Crystal, Space group, System, Functional, Remark, Result
MoSeTe, -, "2D sheet, uniaxially strained in-plane by +1.5%, normal to a shortest lattice vector, remaining dimensions unchanged", revPBE, doubtful, orientationally averaged effective hole mass (harmonic average) 0.781 m_0
AlAsO4, P3221, -, PBE+D3(BJ), doubtful, orientationally averaged effective hole mass (harmonic average) 3.917 m_0
arsenic(III) iodide (AsI3), "R-3, #148", -0.8% uniaxial deformation along [1-100], rev-vdW-DF2, doubtful, orientationally averaged effective hole mass (harmonic average) 0.858 m_0
LaZrNO2, Pmma, at 2.5 GPa, revPBE, doubtful, orientationally averaged effective hole mass (harmonic average) 0.618 m_0
Zr2BiKO6, "C2/m, #12", +1.5% (010) biaxial strain, DFT-PBE, -, orientationally averaged effective hole mass (harmonic average) 0.698 m_0; strain energy Es 3.993 meV atom⁻¹; mean in-plane normal stress in the tension-positive convention 2.270 GPa
hexagonal cesium magnesium trichloride, "P63/mmc, #194", +1% (0001) biaxial strain, DFT (LDA), -, orientationally averaged effective hole mass (harmonic average) 1.594 m_0; strain energy Es 0.394 meV atom⁻¹; mean in-plane normal stress in the tension-positive convention 0.524 GPa
hexagonal lithium zinc antimonide, "P63mc, #186", at a pressure of 6 GPa, PBE+D3, -, orientationally averaged effective hole mass (harmonic average) 0.175 m_0
Pb3S2Se, "I4/mmm, #139", "+2.4% equibiaxial strain in (001), other strain components zero", DFT-PBE, -, orientationally averaged effective hole mass (harmonic average) 0.170 m_0; strain energy Es 12.09 meV atom⁻¹; mean in-plane normal stress in the tension-positive convention 2.751 GPa
Mo3CrO12, "Pm, #6", -, rev-vdW-DF2, -, orientationally averaged effective hole mass (harmonic average) 1.781 m_0
Mg2ZrTiO6, I4/m, -, PBE+U, doubtful, orientationally averaged effective hole mass (harmonic average) 0.915 m_0
ZnSnO3, Pnma, -, PBE+D3, doubtful, orientationally averaged effective hole mass (harmonic average) 1.027 m_0
Sn3Si2GeSe12, "P1, #1", -, DFT-PBE, doubtful, orientationally averaged effective hole mass (harmonic average) 1.755 m_0